Experimentally, Bi2VO5.5 (alloy) has a refractive index of 2.42 (visible range, exact wavelength not stated; sol-gel film annealed at 650 C, spectroscopic ellipsometry). Calculations on bismuth vanadium oxide (Bi4V2O11) in P21/c with r2SCAN shifted to the HSE06 gap yield a refractive index at 589 nm (at 8° from c) of 2.41, a refractive index at 589 nm (along b) of 2.44 and a refractive index at 589 nm (nearly perpendicular to the bc plane) of 2.45.
With r2SCAN, we obtain for CoGa in C2/m an elastic constant (C46) of -8.0 GPa.